First-principles data

At the LDA level, the (100) surface of HfZrZn4 in Immm (6.4 Å film) shows a density of states within about 0.2 eV of the Fermi level of 1.127 states/eV per atom. According to optB86b-vdW+SOC, the (11-20) surface of U2AsN2 in P-3m1 (3.8 Å film) (remark: doubtful: the cells may be in different spin or electronic states, so their differences needn't come from the stated change) has a density of states within about 0.2 eV of the Fermi level of 1.916 states/eV per atom, a largest spin moment on one atom of 1.172 μB and a largest orbital moment on one atom, in size of 1.907 μB. At the HSE level, the (010) Au2Mg3Zn4 surface in C2/m, #12 (6.4 Å slab) shows a density of states within about 0.2 eV of the Fermi level of 0.324 states/eV per atom. According to rev-vdW-DF2, the (001) N4TaZr4 surface in I4/m, #87 (6.9 Å slab) has a density of states within about 0.2 eV of the Fermi level of 0.515 states/eV per atom. At the MS-PBEl level, Cu2MoNi in P4mm, #99 shows a density of states within about 0.2 eV of the Fermi level of 0.689 states/eV per atom and a mean Fermi velocity of 3.678 10⁵ m/s. At the HSE level, the (10-11) surface of Y4Rh2Au in R-3m (8.2 Å film) shows a density of states within about 0.2 eV of the Fermi level of 0.724 states/eV per atom. According to r2SCAN+rVV10, the (001) NiYZn3 surface in P2_1/m, #11 (13.0 Å slab) has a density of states within about 0.2 eV of the Fermi level of 0.616 states/eV per atom. According to r²SCAN, the (010) Ag2GeSr2 surface in C2/c, #15 (6.0 Å slab) has a density of states within about 0.2 eV of the Fermi level of 0.649 states/eV per atom. According to HSE, a thin film exposing the (100) face of PtZn3 (~8 Å thick) (remark: doubtful) has a density of states within about 0.2 eV of the Fermi level of 0.195 states/eV per atom. According to r²SCAN, the (100) AlCu2LaMg surface in I-4m2, #119 (4.1 Å slab) (remark: doubtful) has a density of states within about 0.2 eV of the Fermi level of 0.908 states/eV per atom. At the optB88-vdW level, IrGe4 in Ccce shows a density of states within about 0.2 eV of the Fermi level of 0.304 states/eV per atom. At the r²SCAN level, the (11-20) CoGePt surface in P3m1, #156 (4.0 Å slab) shows a density of states within about 0.2 eV of the Fermi level of 0.405 states/eV per atom, a spin polarisation near the Fermi level of -12.43 % and a largest spin moment on one atom of 2.052 μB. At the r²SCAN level, a thin film exposing the (001) face of AuSiY (slab thickness of about 12 Å, surface indexed in the ordered cell) shows a density of states within about 0.2 eV of the Fermi level of 0.538 states/eV per atom. According to HSE, the (10-10) NiRh2Zn3 surface in P-3m1, #164 (10.8 Å slab) has a density of states within about 0.2 eV of the Fermi level of 0.454 states/eV per atom. At the GGA-PBEsol level, the (010) surface of SrAuGa2Sn in Imm2 (9.3 Å film) (remark: doubtful) shows a density of states within about 0.2 eV of the Fermi level of 0.461 states/eV per atom. According to vdW-DF, the (101) CrIr surface in P4/mmm, #123 (10.7 Å slab) (remark: doubtful) has a density of states within about 0.2 eV of the Fermi level of 1.050 states/eV per atom, a spin polarisation near the Fermi level of 3.51 % and a largest spin moment on one atom of 1.393 μB.